formula, space group, functional, remark, mixing enthalpy with respect to Pmmn Sc2PSe and Pmmn Sc2PS [meV atom⁻¹]
Sc8P4SeS3, Fmm2, HSEsol, doubtful: it includes the strain energy of another functional's geometry, 3.349